Relaxed structures from a DFT study of interstitial Ga near the interface of amorphous Al2O3 on amorphous InGaZn4O7

They can include metastable forms and reference structures, such as a clean host or a free molecule. Learned potentials proposed many of the starting structures, and made any amorphous part.

A periodic cell (Al104Ga23In22O310Zn88, charge +3), relaxed in HSE06:
547
Lattice="11 11 0 -11 11 0 0 0 25.5228" pbc="T T T"
Zn 3.578 4.386 0.046
Al -7.385 12.367 0.034
Al 3.62 12.357 0.046
O -2.438 7.773 0.122
O -5.459 14.942 0.139
Zn 3.595 15.42 0.075
Zn 0.537 1.347 0.211
Zn 0.559 12.344 0.231
O 5.567 15.005 0.172
O -2.437 18.761 0.153
Al -0.327 4.599 0.327
Zn -5.9 8.643 0.345
Zn 2.201 6.987 0.401
Zn -0.491 7.939 0.401
Zn 5.092 8.642 0.381
Al -0.297 15.592 0.366
O -3.986 9.754 0.55
Ga -4.37 11.515 0.495
Ga 6.637 11.503 0.515
Zn 2.23 18.026 0.469
Zn -0.482 18.925 0.451
O 6.998 9.734 0.576
In -3.445 5.822 0.658
In -3.418 16.825 0.667
O 3.197 8.843 0.769
O -7.771 8.893 0.797
O 2.991 5.606 1.418
O -4.991 7.212 1.385
O 6.015 7.197 1.401
Zn -2.384 13.299 1.422
Zn 8.613 13.293 1.421
O 3.001 16.622 1.464
O -7.045 12.899 1.679
O 3.975 12.882 1.696
O -0.576 1.56 1.831
O -0.576 12.562 1.841
O -3.218 3.975 2.067
O -0.131 4.488 2.105
O 0.88 7.61 2.069
In 7.753 8.447 2.108
In -3.249 8.459 2.082
O -4.143 12.373 2.097
O 6.869 12.367 2.113
O -3.221 14.982 2.066
O -0.126 15.482 2.147
O 0.901 18.62 2.114
In -5.266 14.217 2.262
In 5.738 14.213 2.278
Zn -6.518 6.538 2.389
Zn 4.461 6.53 2.364
O -2.363 6.583 2.507
O -2.341 17.582 2.53
Zn 1.365 5.694 2.579
Zn -8.597 8.933 2.647
Zn 2.379 8.918 2.622
Zn 1.371 16.7 2.61
Zn -0.283 10.9 2.8
Zn 10.722 10.899 2.801
O -1.456 9.353 2.927
O -1.453 20.354 2.939
O -9.316 10.707 3.047
O 1.687 10.703 3.032
Ga -7.942 11.986 3.043
Ga 3.069 11.98 3.055
Zn 0.33 2.804 3.157
Zn 0.338 13.794 3.181
O 4.887 4.891 3.295
O 4.893 15.888 3.314
Zn -0.488 7.709 3.529
In -2.059 4.841 3.631
O -7.188 7.918 3.639
O 3.804 7.919 3.611
O -4.036 9.579 3.615
O 6.963 9.581 3.625
In -2.047 15.834 3.643
Zn -0.483 18.713 3.558
O 2.179 2.466 3.792
O -6.6 11.033 3.832
O 4.405 11.021 3.847
Zn -4.695 11.647 3.848
O 2.188 13.459 3.803
Zn 6.309 11.648 3.864
O 1.971 5.464 4.444
Zn -5.688 8.935 4.449
Zn 5.298 8.945 4.44
O -5.467 13.558 4.356
O 5.54 13.55 4.371
O 1.973 16.466 4.474
In 3.464 3.864 4.614
Ga -2.361 10.003 4.58
Ga 8.64 10.002 4.586
In 3.457 14.867 4.637
O -0.788 3.408 4.684
O -0.788 14.394 4.708
Zn -5.236 5.726 4.846
O -0.729 11.152 4.777
O 10.272 11.157 4.786
Zn -5.235 16.731 4.827
O 0.941 8.39 4.853
O 0.939 19.386 4.881
O -1.018 6.318 4.993
O -1.018 17.305 5.019
Zn 2.624 7.312 5.072
Zn 2.624 18.317 5.099
Zn -9.983 10.328 5.202
Zn 1.027 10.336 5.172
O -3.407 5.034 5.285
O -3.332 11.421 5.337
O -3.412 16.033 5.28
O 7.669 11.412 5.357
O -4.654 7.379 5.569
O 6.348 7.378 5.561
In 0.393 4.833 5.726
Zn -6.746 11.472 5.72
Zn 4.258 11.473 5.736
O -2.072 8.624 5.768
In 0.395 15.831 5.756
O -2.065 19.619 5.764
Ga -2.878 6.867 5.904
Zn 9.399 12.528 5.935
Zn -1.58 12.554 5.912
Ga -2.878 17.87 5.912
O 4.642 4.654 6.077
O 4.646 15.65 6.094
O -5.919 9.749 6.198
O 5.089 9.744 6.199
O -8.595 11.23 6.228
O 2.401 11.227 6.21
In -4.554 14.234 6.172
In 6.44 14.228 6.192
In -0.25 7.934 6.577
In -0.256 18.932 6.603
O 1.793 3.577 6.693
O 1.808 14.589 6.703
O 3.246 7.721 6.848
Zn -4.368 10.81 6.895
Zn 6.629 10.806 6.92
O 3.242 18.735 6.878
Zn 1.479 1.667 7.002
O -5.631 12.465 7.02
O 5.37 12.459 7.036
Zn 1.518 12.67 7.038
O 8.173 13.446 7.144
O -2.82 13.457 7.124
Zn -5.688 8.133 7.232
Zn 5.312 8.132 7.225
O 0.558 6.148 7.42
Zn 2.758 9.585 7.439
O 0.564 17.162 7.444
O 0.739 9.438 7.517
Zn -8.242 9.592 7.467
O 0.734 20.459 7.511
O -0.312 1.458 7.614
O -0.302 12.473 7.588
O -2.263 6.903 7.72
O -2.262 17.926 7.736
Zn 4.693 5.132 7.961
Zn 4.682 16.122 7.982
Zn 2.315 6.797 8.235
O 6.248 15.038 8.205
O -4.74 15.051 8.186
Zn 2.323 17.799 8.271
O -4.23 9.662 8.443
Zn -1.329 2.849 8.537
Ga 1.958 3.839 8.532
O -5.406 6.766 8.548
O 5.618 6.766 8.533
O 6.772 9.678 8.478
Zn -1.306 13.863 8.521
Zn 0.028 10.831 8.631
Zn -6.783 12.183 8.555
Zn 4.221 12.17 8.581
Ga 1.974 14.836 8.553
Zn 0.008 21.812 8.659
Zn -3.699 5.628 8.836
Zn 6.967 13.343 8.801
Zn -4.021 13.357 8.773
Zn -3.676 16.634 8.825
Zn -0.76 5.705 8.945
O -7.167 10.309 8.95
O 3.828 10.29 8.91
O 2.566 13.129 8.936
O -8.424 13.149 8.963
Zn -0.722 16.728 8.988
O 3.124 5.112 9.119
In -2.667 8.513 9.105
In 8.323 8.524 9.144
O 3.123 16.123 9.143
O -2.218 4.46 9.336
O -2.189 15.481 9.333
O 0.402 3.986 9.459
O 0.412 15.006 9.465
O -1.502 10.123 9.701
O 9.508 10.112 9.757
O 2.394 7.704 9.882
O -5.353 12.429 9.928
O 2.384 18.728 9.91
O 5.662 12.394 9.951
O -2.447 13.04 10.037
Zn -5.295 10.245 10.063
Zn 5.733 10.271 10.123
O 8.553 13.025 10.075
O 1.169 10.972 10.242
O -0.55 7.103 10.264
O -9.843 10.929 10.262
O -0.512 18.112 10.325
O -3.468 7.11 10.402
Zn -5.478 7.306 10.403
Zn 5.54 7.315 10.378
O -3.446 18.101 10.44
In -8.156 9.617 10.71
In 2.85 9.615 10.666
Ga -2.432 11.388 10.813
Ga 8.602 11.387 10.889
In -8.941 12.678 10.954
In 2.125 12.691 11.001
Ga -2.596 3.646 11.096
Ga 1.083 7.261 11.051
Ga -2.557 14.672 11.073
Ga 1.121 18.257 11.123
Zn 3.461 5.161 11.16
O 4.773 8.87 11.236
Zn 3.484 16.102 11.219
O -6.237 8.881 11.275
O -4.381 14.91 11.323
Zn 0.398 4.377 11.399
Zn -0.205 9.985 11.367
O 7.195 10.425 11.427
O -3.857 10.457 11.373
Ga 5.391 13.449 11.414
Ga -5.586 13.503 11.363
O 6.592 14.871 11.365
Zn 0.419 15.386 11.418
Zn -0.221 20.925 11.442
O 3.703 14.184 11.59
Zn -2.022 6.942 11.697
O -7.252 14.248 11.707
Zn -1.98 17.967 11.748
O -1.416 4.889 11.829
O 3.448 11.304 11.836
O -6.058 6.16 11.947
O 4.94 6.159 11.916
O -7.633 11.361 11.89
O -1.393 15.906 11.868
O 1.689 5.76 12.04
O 1.189 8.812 12.026
O 1.726 16.754 12.096
O 1.222 19.803 12.12
O -1.211 11.41 12.175
O 9.878 11.46 12.2
O 0.724 13.644 12.221
O 0.783 2.655 12.258
O -1.616 8.625 12.642
Zn -4.465 16.386 12.673
O -1.554 19.67 12.694
Zn -4.548 5.284 12.767
O -2.574 13.583 12.798
O 8.416 13.552 12.879
Zn -6.274 7.849 12.99
Zn 4.712 7.861 12.952
Zn -3.228 9.606 12.971
Zn 7.75 9.556 13.043
Ga -0.822 1.982 13.221
O 5.586 12.608 13.16
O -5.451 12.677 13.151
Ga -0.841 12.957 13.15
Al -6.856 11.483 13.405
Al 4.078 11.5 13.437
O -3.017 6.223 13.597
Zn 0.009 8.575 13.647
O -2.97 17.265 13.592
Zn -1.369 5.263 13.751
Zn -6.672 14.53 13.762
Zn -1.356 16.221 13.821
Zn 0.044 19.548 13.765
O 2.99 7.486 13.855
O 3.006 18.512 13.923
Al 1.925 6.069 13.975
Ga -3.911 13.498 14.027
Zn 4.252 14.228 14.026
Al 2.01 17.045 14.04
Zn 1.627 2.632 14.138
O -4.628 8.307 14.128
O 6.328 8.324 14.078
Ga 7.076 13.4 14.111
O 2.647 4.398 14.197
O 0.154 6.644 14.166
Zn 1.536 13.626 14.193
O -4.795 15.159 14.24
O -6.736 9.92 14.306
O 4.2 9.941 14.347
O 3.153 12.609 14.332
O 6.158 15.058 14.33
O 2.657 15.387 14.278
O 0.223 17.606 14.279
O -0.628 3.657 14.376
O 0.248 1.253 14.54
O 0.149 12.195 14.468
O -0.644 14.602 14.462
O 7.218 10.614 14.637
O -3.758 10.655 14.551
O -7.744 12.417 14.603
Al 2.853 8.845 14.947
O 1.226 9.541 14.861
Al -3.369 7.31 14.951
Al -8.132 8.899 14.976
Al -3.473 18.297 14.959
O 1.25 20.633 14.979
Al -5.133 9.731 15.201
Al 5.778 9.742 15.241
Al 0.382 10.929 15.569
O -3.237 12.936 15.648
Al -10.649 10.992 15.681
O -1.858 7.791 15.835
O 7.752 12.87 15.786
O 1.716 6.004 15.928
Al -2.838 11.247 15.891
O -6.422 14.255 15.911
O -2.043 18.806 15.873
O 4.283 5.664 16.012
Al 0.06 6.743 15.998
O -1.305 10.412 15.973
Al 8.107 11.161 16.012
Al -5.136 15.75 16.001
Al 5.865 15.791 16.019
O 4.334 16.683 16.008
Al -0.401 3.785 16.074
Al 2.879 4.509 16.072
O 9.715 10.408 16.052
Al -6.766 12.549 16.08
O 4.521 14.232 16.116
O 1.86 17 16.052
Al 0.193 17.573 16.09
O 1.367 3.36 16.18
O -4.156 6.418 16.238
Al -0.374 14.57 16.177
Al 2.935 15.389 16.154
O -4.298 17.367 16.175
O 1.396 14.188 16.305
O -5.711 11.169 16.42
O -1.004 5.417 16.53
O 3.187 8.294 16.585
O -7.834 8.419 16.634
O 5.279 11.145 16.554
O -0.893 16.275 16.591
O 6.32 8.877 16.689
O -4.438 9.039 16.711
O -3.574 15.153 16.902
O -3.67 4.183 16.956
Al -1.271 8.98 17.004
Al -1.328 19.893 17.018
O 0.311 8.163 17.126
O 0.975 11.391 17.08
Al 4.78 12.778 17.065
O 0.248 19.055 17.087
O -10.165 11.639 17.245
O -1.203 2.859 17.272
Al 1.605 2.196 17.405
Al 3.56 6.47 17.424
Al -3.219 13.47 17.433
O -1.256 13.636 17.387
Al 3.483 17.458 17.402
Al -2.564 5.448 17.485
O -7.742 12.618 17.549
Al 7.829 13.565 17.503
Al 1.557 12.909 17.558
Al -2.414 16.305 17.558
Al 6.417 7.405 17.744
O 7.677 10.962 17.739
O -3.273 11.381 17.683
Al -4.61 7.55 17.78
Al 1.934 8.572 17.813
Al 1.829 19.541 17.798
O 2.986 4.597 17.907
Al -4.947 10.394 17.929
O 3.253 12.537 17.948
O 3.059 15.692 17.936
Al 6.018 10.209 17.963
O 6.065 13.376 18.173
O -4.952 13.709 18.338
O 5.075 6.417 18.435
O -5.991 6.603 18.402
O -3.169 17.601 18.487
O -3.262 6.682 18.564
O 2.456 7.113 18.652
O -1.578 9.567 18.663
O 2.425 18.174 18.668
O -1.468 20.49 18.697
O -9.312 9.904 18.849
O 2.461 9.87 18.844
Ga -6.503 12.897 18.869
O 0.97 2.472 18.993
O -1.872 4.651 19.049
O 5.891 8.761 19.034
O -5.158 8.935 18.982
O 1.06 13.869 18.956
Al -0.996 3.059 19.111
O 8.559 12.961 19.084
O -1.729 15.626 19.112
Al 8.789 11.174 19.225
Al -2.166 11.317 19.24
Al 3.374 11.334 19.217
Al -9.969 11.547 19.174
Al -0.861 13.944 19.24
O 5.122 11.129 19.331
O -5.702 11.325 19.304
O -2.696 13.252 19.325
Al 2.439 15.046 19.415
Al 2.657 4.292 19.583
Al 5.698 14.124 19.715
Al -4.157 14.089 19.878
O -4.576 4.729 20.029
O 1.139 5.187 20.023
Al -5.821 5.978 20.045
O -0.645 11.909 19.96
Al -2.833 5.711 20.11
Al 5.311 5.884 20.1
O 0.745 8.327 20.073
Al -0.977 8.656 20.05
O 10.483 11.492 20.098
O -7.351 13.896 20.134
O 3.898 14.135 20.114
O 1.166 16.187 20.085
Al -2.668 16.748 20.14
Al -0.913 19.641 20.131
O -4.291 15.799 20.221
Al 1.891 6.86 20.296
Al 2.007 17.762 20.345
O 0.727 19.13 20.341
O -1.718 7.157 20.438
Al -5.98 8.725 20.52
O -1.823 18.248 20.48
O 3.658 5.478 20.618
Al 5.033 8.67 20.558
Al -9.223 9.543 20.645
Al 1.85 9.645 20.576
O -3.258 10.833 20.56
O 7.714 10.771 20.591
O -8.922 11.346 20.693
O 3.588 16.676 20.681
O 2.525 11.316 20.765
O -0.565 3.097 20.92
Al -4.878 11.394 20.947
Al 6.082 11.37 20.906
O 3.216 8.441 21
O -7.762 8.522 20.999
O -5.173 7.248 21.122
O 5.857 13.098 21.143
O -5.049 13.179 21.107
O -0.552 14.195 21.055
O 5.796 7.191 21.192
Al 0.542 4.345 21.439
Al 0.628 15.377 21.512
Al -0.349 1.493 21.64
O -1.309 9.428 21.599
O -5.714 10.015 21.64
Al -0.326 12.54 21.612
O 5.257 9.991 21.668
O -1.325 20.367 21.702
Al -6.695 13.655 21.803
Al 4.203 13.681 21.868
O -2.593 5.571 21.963
O -2.422 16.589 22.029
O 2.146 3.791 22.058
O 1.846 6.609 22.093
O 2.239 14.742 22.099
Al -1.961 7.277 22.169
Al -2.569 10.536 22.219
O 1.878 17.622 22.183
Al -1.94 18.331 22.235
O 1.121 9.923 22.297
Al 8.395 10.492 22.266
O -9.856 9.856 22.437
Al 3.287 5.331 22.536
Al -8.728 11.372 22.486
O -1.783 12.182 22.525
O 9.183 12.16 22.516
Al 3.33 16.378 22.547
Al 2.336 11.352 22.56
O -7.085 12.132 22.592
Al -8.034 8.106 22.83
Al 2.969 8.079 22.805
O 3.929 12.175 22.775
O 1.026 12.586 22.849
O -6.273 15.094 22.787
O 4.728 15.126 22.818
O 0.985 1.609 22.887
O -3.333 8.032 22.9
O -4.188 11.394 22.924
O -0.237 4.844 22.952
Al -4.992 7.287 23.026
O 7.642 8.026 22.952
O 6.804 11.341 22.982
O 4.208 6.841 23.13
O -6.752 6.902 23.136
Al 5.982 7.268 23.075
O -0.107 15.812 23.069
O -0.541 7.524 23.189
Al -2.077 4.614 23.33
Al -0.35 9.337 23.299
O -0.535 18.508 23.295
Al -5.946 10.56 23.38
Al 5.056 10.571 23.404
O -3.419 14.427 23.36
O 7.539 14.413 23.373
Al -1.964 15.593 23.362
Al -0.355 20.319 23.394
O 3.287 9.842 23.523
O -7.673 9.851 23.543
Al 7.852 12.691 23.545
Al 0.815 6.361 23.648
Al -3.11 12.702 23.551
Al 0.863 17.373 23.719
Al 1.645 3.283 23.779
Al 1.666 14.319 23.822
O -2.021 9.979 23.864
O 8.97 9.974 23.93
Al -4.934 15.263 23.978
Al 6.053 15.283 23.987
O 2.278 5.104 24.09
O -4.396 5.936 24.121
O -5.19 8.898 24.066
O 5.761 8.869 24.093
O 2.335 16.119 24.129
O 1.928 7.844 24.221
O -4.427 16.921 24.152
O 1.963 18.862 24.288
Al -3.28 8.919 24.524
Al 7.706 8.908 24.564
O -7.948 13.737 24.694
O 3.042 13.758 24.776
Al -8.863 9.605 25.019
O 0.31 9.557 25.015
Al 2.128 9.586 25.007
O -5.947 11.472 25.028
O 0.404 3.179 25.093
O -1.939 4.747 25.108
O 5.045 11.421 25.086
O 0.419 14.165 25.13
O -1.908 15.732 25.14
O 0.312 20.557 25.101
O -3.008 12.502 25.262
O 7.977 12.503 25.263
O 0.312 6.17 25.395
O 2.172 11.337 25.498
O -8.833 11.357 25.499
O 0.352 17.164 25.465
